First-principles data

compound, symmetry, case, method, result, experiment
hexagonal Al(IO3)3, P63, at 300 kelvin, DFT-r2SCAN, κ_L 2.2 W/(m K); monoisotopic lattice thermal conductivity 2.2 W/(m K); κ_ph with boundary scattering for 100 nm grains 1.6 W/(m K); phonon thermal diffusivity D_ph 1.0 mm²/s; volumetric heat capacity at constant volume 2.17 MJ/(m³ K); C_v-weighted anharmonic phonon linewidth as % of frequency 1.8, -
orthorhombic CdSnSbAs, I212121, at 600 kelvin, r2SCAN+rVV10, κ_L 2.0 W/(m K); monoisotopic lattice thermal conductivity 2.0 W/(m K); κ_ph with boundary scattering for 100 nm grains 1.2 W/(m K); phonon thermal diffusivity D_ph 1.5 mm²/s; volumetric heat capacity at constant volume 1.32 MJ/(m³ K); C_v-weighted anharmonic phonon linewidth as % of frequency 4.2, -
Hf(P2S6)2, I41/a, at 300 K, DFT-r2SCAN, κ_L 0.63 W/(m K); monoisotopic lattice thermal conductivity 0.63 W/(m K); κ_ph with boundary scattering for 100 nm grains 0.57 W/(m K); phonon thermal diffusivity D_ph 0.43 mm²/s; volumetric heat capacity at constant volume 1.47 MJ/(m³ K); C_v-weighted anharmonic phonon linewidth as % of frequency 3.4, -
monoclinic YVF7, P21/c, at 300 kelvin, r2SCAN+U, a-axis lattice thermal conductivity 2.0 W/(m K); κ_lat (b axis) 2.4 W/(m K); κ_L along c 2.3 W/(m K), -
tetragonal CaRuO4, I41/amd, at 300 kelvin, DFT-r2SCAN, κ_L 2.8 W/(m K); monoisotopic lattice thermal conductivity 2.8 W/(m K); κ_ph with boundary scattering for 100 nm grains 2.3 W/(m K); phonon thermal diffusivity D_ph 1.3 mm²/s; volumetric heat capacity at constant volume 2.22 MJ/(m³ K); C_v-weighted anharmonic phonon linewidth as % of frequency 5.6, -
rutile MnO2, -, at 600 kelvin, r2SCAN+U, κ_L 26 W/(m K); monoisotopic lattice thermal conductivity 26 W/(m K); κ_ph with boundary scattering for 100 nm grains 18 W/(m K); phonon thermal diffusivity D_ph 6.4 mm²/s; volumetric heat capacity at constant volume 4.03 MJ/(m³ K); C_v-weighted anharmonic phonon linewidth as % of frequency 1.5, -
LiSbO3, Pnna, at 300 K, DFT-r2SCAN, κ_L 5.1 W/(m K); monoisotopic lattice thermal conductivity 5.2 W/(m K); κ_ph with boundary scattering for 100 nm grains 3.7 W/(m K); phonon thermal diffusivity D_ph 1.8 mm²/s; volumetric heat capacity at constant volume 2.79 MJ/(m³ K); C_v-weighted anharmonic phonon linewidth as % of frequency 3.6, -
tetragonal Sr3PbF8, I4/mmm, at 300 kelvin, DFT-r2SCAN, κ_L 3.3 W/(m K); monoisotopic lattice thermal conductivity 3.3 W/(m K); κ_ph with boundary scattering for 100 nm grains 2.4 W/(m K); phonon thermal diffusivity D_ph 1.4 mm²/s; volumetric heat capacity at constant volume 2.31 MJ/(m³ K); C_v-weighted anharmonic phonon linewidth as % of frequency 3.9, -
trigonal Ba3ZnTa2O9, P-3m1, at 300 kelvin, DFT-r2SCAN, a-axis lattice thermal conductivity 5.0 W/(m K); κ_lat (b axis) 5.0 W/(m K); κ_L along c 4.2 W/(m K), "thermal conductivity = 3.9 W/(m K) (complex perovskite, ceramic)"
hexagonal GdTa7O19, P-6c2, at 300 kelvin, DFT-r2SCAN, κ_L 2.4 W/(m K); monoisotopic lattice thermal conductivity 2.4 W/(m K); κ_ph with boundary scattering for 100 nm grains 1.8 W/(m K); phonon thermal diffusivity D_ph 0.95 mm²/s; volumetric heat capacity at constant volume 2.51 MJ/(m³ K); C_v-weighted anharmonic phonon linewidth as % of frequency 4.9, -
monoclinic Sr2Cu(PO4)2, C2/m, at 300 kelvin, DFT-r2SCAN, κ_L 3.1 W/(m K); monoisotopic lattice thermal conductivity 3.1 W/(m K); κ_ph with boundary scattering for 100 nm grains 2.5 W/(m K); phonon thermal diffusivity D_ph 1.5 mm²/s; volumetric heat capacity at constant volume 2.02 MJ/(m³ K); C_v-weighted anharmonic phonon linewidth as % of frequency 2.5, -
Mg4GeSi, R-3m, at 300 K, DFT-r2SCAN, a-axis lattice thermal conductivity 7.1 W/(m K); κ_lat (b axis) 7.1 W/(m K); κ_L along c 6.4 W/(m K), -
orthorhombic Ca2GeO4, Fddd, at 300 kelvin, DFT-r2SCAN, a-axis lattice thermal conductivity 6.0 W/(m K); κ_lat (b axis) 7.6 W/(m K); κ_L along c 8.0 W/(m K), "Ca2GeO4 (cunyite, Pnma): thermal conductivity = 0.03 W/(cm K) (298 K, Cr4+-doped laser crystal)"
triclinic CuAu2PS4, P1, at 300 kelvin, DFT-r2SCAN, κ_L 0.68 W/(m K); monoisotopic lattice thermal conductivity 0.68 W/(m K); κ_ph with boundary scattering for 100 nm grains 0.52 W/(m K); phonon thermal diffusivity D_ph 0.38 mm²/s; volumetric heat capacity at constant volume 1.81 MJ/(m³ K); C_v-weighted anharmonic phonon linewidth as % of frequency 7.1, -
trigonal AgNiAlF6, P-31c, at 300 kelvin, r2SCAN+U, a-axis lattice thermal conductivity 2.7 W/(m K); κ_lat (b axis) 2.7 W/(m K); κ_L along c 1.1 W/(m K), -
DyAlO3, Pnma, at 600 K, DFT-r2SCAN, κ_L 5.4 W/(m K); monoisotopic lattice thermal conductivity 5.4 W/(m K); κ_ph with boundary scattering for 100 nm grains 4.1 W/(m K); phonon thermal diffusivity D_ph 1.4 mm²/s; volumetric heat capacity at constant volume 3.74 MJ/(m³ K); C_v-weighted anharmonic phonon linewidth as % of frequency 3.4, -
tetragonal CuBe2GaS4, I-42m, at 600 kelvin, DFT-r2SCAN, a-axis lattice thermal conductivity 8.9 W/(m K); κ_lat (b axis) 8.9 W/(m K); κ_L along c 7.2 W/(m K), -
Be2SeS, P-4m2, at 300 K, DFT-r2SCAN, a-axis lattice thermal conductivity 86 W/(m K); κ_lat (b axis) 86 W/(m K); κ_L along c 62 W/(m K), -
CdSe, P63mc, at 300 K, r2SCAN+rVV10, a-axis lattice thermal conductivity 5.0 W/(m K); κ_lat (b axis) 5.0 W/(m K); κ_L along c 5.4 W/(m K), "CdSe (hexagonal, point group 6mm, P63mc): thermal conductivity = 6.2 W/(m K) (single crystal, in the basal plane, 293 K), thermal conductivity = 6.9 W/(m K) (single crystal, along c, 293 K)"
Ba3Fe2O6, I4/mmm, at 300 K, r2SCAN+U, a-axis lattice thermal conductivity 5.7 W/(m K); κ_lat (b axis) 5.7 W/(m K); κ_L along c 3.9 W/(m K), -
orthorhombic PdPtS2, Pmmm, at 300 kelvin, DFT-r2SCAN, κ_L 52 W/(m K); monoisotopic lattice thermal conductivity 57 W/(m K); κ_ph with boundary scattering for 100 nm grains 21 W/(m K); phonon thermal diffusivity D_ph 27 mm²/s; volumetric heat capacity at constant volume 1.93 MJ/(m³ K); C_v-weighted anharmonic phonon linewidth as % of frequency 0.29, -
triclinic Au2SnF8, P-1, at 300 kelvin, r2SCAN+rVV10, κ_L 1.7 W/(m K); monoisotopic lattice thermal conductivity 1.7 W/(m K); κ_ph with boundary scattering for 100 nm grains 1.5 W/(m K); phonon thermal diffusivity D_ph 0.68 mm²/s; volumetric heat capacity at constant volume 2.45 MJ/(m³ K); C_v-weighted anharmonic phonon linewidth as % of frequency 3.6, -
AcBrClF, R3m, at 300 K, r2SCAN+rVV10, a-axis lattice thermal conductivity 3.4 W/(m K); κ_lat (b axis) 3.4 W/(m K); κ_L along c 0.68 W/(m K), -
rhombohedral Ba3LaInO6, R-3c, at 300 kelvin, DFT-r2SCAN, a-axis lattice thermal conductivity 2.7 W/(m K); κ_lat (b axis) 2.7 W/(m K); κ_L along c 4.9 W/(m K), -
CaLaAl3O7, Cmm2, at 300 K, DFT-r2SCAN, κ_L 2.2 W/(m K); monoisotopic lattice thermal conductivity 2.2 W/(m K); κ_ph with boundary scattering for 100 nm grains 1.9 W/(m K); phonon thermal diffusivity D_ph 0.96 mm²/s; volumetric heat capacity at constant volume 2.25 MJ/(m³ K); C_v-weighted anharmonic phonon linewidth as % of frequency 4.4, -
monoclinic Li2MoO3(TeO3), P21/c, at 300 kelvin, DFT-r2SCAN, κ_L 2.2 W/(m K); monoisotopic lattice thermal conductivity 2.2 W/(m K); κ_ph with boundary scattering for 100 nm grains 1.8 W/(m K); phonon thermal diffusivity D_ph 0.87 mm²/s; volumetric heat capacity at constant volume 2.54 MJ/(m³ K); C_v-weighted anharmonic phonon linewidth as % of frequency 4.3, -
holmium orthoferrite (HoFeO3), -, at 600 kelvin, r2SCAN+U, κ_L 2.8 W/(m K); monoisotopic lattice thermal conductivity 2.8 W/(m K); κ_ph with boundary scattering for 100 nm grains 2.3 W/(m K); phonon thermal diffusivity D_ph 0.80 mm²/s; volumetric heat capacity at constant volume 3.49 MJ/(m³ K); C_v-weighted anharmonic phonon linewidth as % of frequency 5.5, -
hexagonal InTe, P-6m2, at 600 kelvin, r2SCAN+rVV10, κ_L 2.2 W/(m K); monoisotopic lattice thermal conductivity 2.2 W/(m K); κ_ph with boundary scattering for 100 nm grains 1.5 W/(m K); phonon thermal diffusivity D_ph 1.9 mm²/s; volumetric heat capacity at constant volume 1.15 MJ/(m³ K); C_v-weighted anharmonic phonon linewidth as % of frequency 2.8, -
Ge8Se7S, P-1, at 600 K, r2SCAN+rVV10, κ_L 1.9 W/(m K); monoisotopic lattice thermal conductivity 1.9 W/(m K); κ_ph with boundary scattering for 100 nm grains 1.6 W/(m K); phonon thermal diffusivity D_ph 1.1 mm²/s; volumetric heat capacity at constant volume 1.75 MJ/(m³ K); C_v-weighted anharmonic phonon linewidth as % of frequency 2.3, -
monoclinic BiMnWO6, Cc, at 600 kelvin, r2SCAN+U, κ_L 1.4 W/(m K); monoisotopic lattice thermal conductivity 1.4 W/(m K); κ_ph with boundary scattering for 100 nm grains 1.3 W/(m K); phonon thermal diffusivity D_ph 0.47 mm²/s; volumetric heat capacity at constant volume 2.95 MJ/(m³ K); C_v-weighted anharmonic phonon linewidth as % of frequency 8.0, -
PbFCl-type YSF, -, at 600 kelvin, DFT-r2SCAN, a-axis lattice thermal conductivity 2.9 W/(m K); κ_lat (b axis) 2.9 W/(m K); κ_L along c 2.3 W/(m K), -
beta-BaP2O6, -, at 600 kelvin, DFT-r2SCAN, κ_L 1.1 W/(m K); monoisotopic lattice thermal conductivity 1.2 W/(m K); κ_ph with boundary scattering for 100 nm grains 1.1 W/(m K); phonon thermal diffusivity D_ph 0.45 mm²/s; volumetric heat capacity at constant volume 2.52 MJ/(m³ K); C_v-weighted anharmonic phonon linewidth as % of frequency 4.7, -